First-principles data

We ran DFT (LDA) on a neutral missing Ga atom (VGa) (site 2 of 4) in monoclinic ordered Ga0.8Al0.2Sb [Cm] (30-atom host supercell, chemical potentials taken from the elemental phases) (remark: doubtful: it includes the strain energy of another functional's geometry) and found that its formation energy is 2.2 eV.